Simulation summary

With DFT-r2SCAN, we obtain for a self-trapped hole in Mg2GaSbN4 (Pmn21) an E_ST of 0.15 eV, an energy level above the valence band maximum of 0.53 eV and a lattice deformation energy of 0.38 eV.
Calculations on a small electron polaron in C₄H₄BrN₂NaO₃ (C2/c) with r2SCAN+rVV10 yield an E_ST of 0.58 eV, a trap level below the conduction band edge of 1.26 eV, a lattice deformation energy of 0.68 eV and a barrier height for site-to-site hopping of 0.23 eV.